Calculated properties

*CH3CHNCH3 → *CH3CNCH3 + *H over Cu(111) by rev-vdW-DF2 (remark: this method missed its lab check) → activation barrier relative to the adsorbed reactant 0.98 eV, transition-state energy relative to the gas-phase reactant 0.26 eV
reaction Ni(acac)* → Ni(CH3C(O)CHC(CH2)O)* + H* on Ni/Si-terminated NiSi(010) (axes b < a < c), acac: acetylacetonate by optB88-vdW//rev-vdW-DF2 (remark: the same calculation in rev-vdW-DF2 missed its lab check) → activation barrier relative to the adsorbed reactant 0.85 eV